According to DFT (PBEsol), tetragonal Ga3Ti4Y4Ge (#107) has a calculated E_gap of 0.00 eV.